DFT results

Compound & System & Functional & Remark & Base-10 logarithm of the equilibrium fractional coverage of the intact adsorbate at 400 °C, without reactions \\
\hline
amorphous SiO$_{2}$ surface bearing 4.1 OH groups per nm² & WF6 adsorbed on a full inhibitor layer of (dimethylamino)trimethylsilane (bound by SiMe3(NMe2) + H* → SiC3H9* + C2H7N; 2.8 per nm²), in-plane cell area 1.45 nm², pressure of the gas 10 Pa & transition-state theory on ωB97M-V//r²SCAN+rVV10 & not checked against measurements; one patch of a glass that a learned potential made; the slab has a lower form; with estimated vibrations & -10.0 \\